First-principles data

formula; space group; functional; result
Rb2Mo(IO3)6; R-3; r²SCAN; "me* (DOS) 18 mₑ; 300 K effective density of conduction-band states NC 1.9e+21 cm⁻³; separation between the lowest conduction band and the next one of the same spin 0.73 eV; hole density-of-states effective mass 21 mₑ; effective valence band density of states (300 K) 2.4e+21 cm⁻³; splitting between the top valence band and the next same-spin band 0.00 eV"
Rb3Ta2NCl10; I4/mmm; r2SCAN+rVV10; "first-neighbor distance r(Ta–N) 1.85 Å; first-neighbor distance r(Ta–Cl) 2.39 Å; first-neighbor distance r(Rb–Cl) 3.31 Å"